Q: What does r2SCAN+U give for Ra6NpO8 in Fm-3m?
A: The magnetisation is 0.099 T.

Q: What does r²SCAN give for monoclinic Au2Ag4La3 in C2/m?
A: The electrons per atom (filled shells, La 5d) is 2.2, the band centre from the Fermi level (filled shells, La 5d) is -2.27 eV, the electrons per atom (filled shells, La 4f) is 0.2, the band centre from the Fermi level (filled shells, La 4f) is -2.01 eV, the electrons per atom (filled shells, Ag 4d) is 9.8 and the band centre from the Fermi level (filled shells, Ag 4d) is -5.05 eV.

Q: What does r²SCAN give for Ag5Al4 in P-1?
A: The colour CIELAB (L*) is 87, the colour CIELAB (a*) is 1, the colour CIELAB (b*) is -1 and the colour CIELAB (C*) is 2.

Q: What does r²SCAN give for hexagonal GaPtPdLa in P-6m2?
A: The volume is 20.6 Å³/atom.